crystal, space group, case, method, result
Cu (copper), -, -, DFT (PBE), "near-Fermi-level density of states (DOS, window half-width ≈ 0.2 eV) 0.305 states/eV per atom; mean Fermi velocity ⟨v_F⟩ 10.87 10⁵ m/s"
MnP-type palladium monosilicide, -, -, WC, "near-Fermi-level density of states (DOS, window half-width ≈ 0.2 eV) 0.238 states/eV per atom"
β-LiAl, Fd-3m, +3% uniaxial strain along [111], DFT (r2SCAN), "near-Fermi-level density of states (DOS, window half-width ≈ 0.2 eV) 0.137 states/eV per atom; direction-averaged Drude plasma frequency 2.742 eV; intraband plasma energy for polarisation parallel to the c axis 3.239 eV; product of resistivity and electron mean free path, averaged over directions 42.89 10⁻¹⁶ Ω m²; resistivity–mean free path product in the basal plane 55.75 10⁻¹⁶ Ω m²; c-axis resistivity–mean free path product 29.35 10⁻¹⁶ Ω m²"
Nb2BAs, P63/mmc, -, DFT (PBE), "near-Fermi-level density of states (DOS, window half-width ≈ 0.2 eV) 0.300 states/eV per atom"